MnSb2 (I4/mcm) by PBEsol => electronic density of states near the Fermi level (within about 0.4 eV) 0.648 states/eV per atom, spin polarisation in the vicinity of the Fermi level -5.71 %, G_VRH 31.39 GPa, VRH Young's modulus 82.01 GPa, elastic stiffness coefficient c11 134.2 GPa, elastic stiffness coefficient c12 25.86 GPa
Mo2W2Te7Se (Pm) by r²SCAN+rVV10 => CBM effective mass 0.88 mₑ
Al2NiCo5 (I4/mmm) by RPA@PBEsol (remark: doubtful: it includes the strain energy of another functional's geometry) => formation energy per atom -0.21 eV atom⁻¹
AlCu2Mo (P4mm) by MACE-MPA-0 (machine-learned potential) => volume per atom 13.4 Å^3/atom
Ga3K3S3Te2Se (P31m) by rVV10 => lowest optical-branch frequency at the BZ center (negative for an imaginary mode) -98.48 cm⁻¹
BSb (R-3m) by MACE-MPA-0 (machine-learned potential) => volume per atom 18.9 Å^3/atom
CsBr3 (P-1) by r²SCAN => lowest optical-branch frequency at the BZ center (negative for an imaginary mode) 16.23 cm⁻¹
AlZn2Y4Mg (R-3m) by PBEsol => volume per atom 23.2 Å^3/atom
Pt2Nb (Immm) by PET-MAD-S 1.6 (machine-learned potential) => lowest optical-branch frequency at the BZ center (negative for an imaginary mode) 100.0 cm⁻¹
zinc-blende HgSe (F-43m), -0.5% uniaxial strain along [111] by LDA => computed electronic band gap 0.00 eV [observed: unstrained HgSe (F-43m): band gap 0.0 eV (zero-gap material)]
Au2RhLa (I4/mmm) by HSE06 => electronic density of states near the Fermi level (within about 0.2 eV) 0.172 states/eV per atom, Fermi velocity averaged over the Fermi surface 7.241 10⁵ m/s
In2Al5As4Bi3 (R3m), same cell size and shape as In2Al5As4Sb3 by PET-MAD-S 1.6 (machine-learned potential) => lowest optical-branch frequency at the BZ center (negative for an imaginary mode) 19.67 cm⁻¹